Calculated properties

Calculations on ZnAl2ZrN4 [Pm] with DFT (PBEsol) yield a lowest optical phonon at the zone centre (negative if imaginary) of 129.1 cm⁻¹.
Calculations on Sc2CuC2 [C2/m] with PET-OMat-S (machine-learned potential) (remark: doubtful: it relaxed to a cell whose proportions differ from the given one's by over 8%) yield a lowest optical phonon at the zone centre (negative if imaginary) of 95.19 cm⁻¹.